Calculations on a pair of neutral Cr and Te atoms in vacuum (state: lowest found, energy reference: free atoms) with scalar-relativistic Hartree-Fock (remark: not checked against measurements) yield an interaction energy (2.2 Å apart) of 0.423 eV.
Calculations on a pair of neutral H and Ta atoms in vacuum (state: lowest found, energy reference: free atoms) with scalar-relativistic ωB97M-V (remark: not checked against measurements; lacks spin-orbit coupling, which matters here) yield an interaction energy (0.45 Å apart) of 173.9 eV, an interaction energy (0.5 Å apart) of 128.4 eV, an interaction energy (0.6 Å apart) of 72.03 eV, an interaction energy (0.7 Å apart) of 41.87 eV, an interaction energy (0.8 Å apart) of 24.81 eV and an interaction energy (0.9 Å apart) of 14.64 eV.
Calculations on an isolated pair of neutral Ga and Nb atoms (lowest electronic state found, relative to the separate atoms) with scalar-relativistic r2SCAN (remark: not checked against measurements) yield an interaction energy (0.7 Å apart) of 594.9 eV, an interaction energy (0.8 Å apart) of 352.2 eV, an interaction energy (0.9 Å apart) of 219.5 eV, an interaction energy (1 Å apart) of 140.6 eV, an interaction energy (1.1 Å apart) of 90.99 eV and an interaction energy (1.2 Å apart) of 59.08 eV.
Calculations on a pair of neutral P and K atoms in vacuum (state: lowest found, energy reference: free atoms) with scalar-relativistic PBE0 (remark: not checked against measurements) yield an interaction energy (0.15 Å apart) of 10119.8 eV, an interaction energy (0.2 Å apart) of 5809.9 eV, an interaction energy (0.25 Å apart) of 3672.0 eV, an interaction energy (0.3 Å apart) of 2522.2 eV, an interaction energy (0.35 Å apart) of 1795.0 eV and an interaction energy (0.4 Å apart) of 1270.9 eV.
Calculations on an isolated pair of neutral Xe and Ta atoms (lowest electronic state found, relative to the separate atoms) with scalar-relativistic MP2 (remark: not checked against measurements; lacks spin-orbit coupling, which matters here) yield an interaction energy (1.2 Å apart) of 138.4 eV, an interaction energy (1.3 Å apart) of 94.56 eV, an interaction energy (1.4 Å apart) of 64.97 eV, an interaction energy (1.5 Å apart) of 44.51 eV, an interaction energy (1.6 Å apart) of 30.44 eV and an interaction energy (1.8 Å apart) of 14.26 eV.
With scalar-relativistic r2SCAN, we obtain for a pair of neutral F and I atoms in vacuum (state: lowest found, energy reference: free atoms) (remark: not checked against measurements) an interaction energy (0.5 Å apart) of 935.1 eV, an interaction energy (0.6 Å apart) of 532.3 eV, an interaction energy (0.7 Å apart) of 324.0 eV, an interaction energy (0.8 Å apart) of 203.4 eV, an interaction energy (0.9 Å apart) of 125.5 eV and an interaction energy (1 Å apart) of 74.91 eV.
With scalar-relativistic ωB97M-V, we obtain for a pair of neutral Br and Ba atoms in vacuum (state: lowest found, energy reference: free atoms) (remark: not checked against measurements) an interaction energy (2.2 Å apart) of -0.626 eV and an interaction energy (2.4 Å apart) of -2.770 eV.
Calculations on an isolated pair of neutral Cr and Re atoms (lowest electronic state found, relative to the separate atoms) with scalar-relativistic CCSD(T) (remark: not checked against measurements; lacks spin-orbit coupling, which matters here) yield an interaction energy (1.1 Å apart) of 71.62 eV, an interaction energy (1.2 Å apart) of 40.34 eV, an interaction energy (1.3 Å apart) of 21.65 eV, an interaction energy (1.4 Å apart) of 10.77 eV, an interaction energy (1.5 Å apart) of 4.723 eV and an interaction energy (1.8 Å apart) of -0.529 eV.
With scalar-relativistic Hartree-Fock, we obtain for a pair of neutral Mo and Sb atoms in vacuum (state: lowest found, energy reference: free atoms) (remark: not checked against measurements) an interaction energy (1.4 Å apart) of 55.87 eV, an interaction energy (1.5 Å apart) of 38.02 eV, an interaction energy (1.6 Å apart) of 26.06 eV, an interaction energy (1.8 Å apart) of 12.34 eV, an interaction energy (2 Å apart) of 5.407 eV and an interaction energy (2.2 Å apart) of 2.112 eV.
Calculations on an isolated pair of neutral B and Sn atoms (lowest electronic state found, relative to the separate atoms) with scalar-relativistic r2SCAN (remark: not checked against measurements) yield an interaction energy (0.9 Å apart) of 72.01 eV, an interaction energy (1 Å apart) of 46.62 eV, an interaction energy (1.1 Å apart) of 30.49 eV, an interaction energy (1.2 Å apart) of 19.75 eV, an interaction energy (1.3 Å apart) of 12.37 eV and an interaction energy (1.4 Å apart) of 7.243 eV.
With scalar-relativistic MP2, we obtain for a pair of neutral Ga and Pb atoms in vacuum (state: lowest found, energy reference: free atoms) (remark: not checked against measurements; lacks spin-orbit coupling, which matters here) an interaction energy (1.8 Å apart) of 4.872 eV, an interaction energy (2 Å apart) of 1.126 eV, an interaction energy (2.2 Å apart) of -0.912 eV and an interaction energy (2.4 Å apart) of -1.761 eV.
Calculations on an isolated pair of neutral Ti and Cs atoms (lowest electronic state found, relative to the separate atoms) with scalar-relativistic Hartree-Fock (remark: not checked against measurements) yield an interaction energy (0.7 Å apart) of 657.4 eV, an interaction energy (0.8 Å apart) of 423.9 eV, an interaction energy (0.9 Å apart) of 286.0 eV, an interaction energy (1 Å apart) of 194.5 eV, an interaction energy (1.1 Å apart) of 131.7 eV and an interaction energy (1.2 Å apart) of 90.20 eV.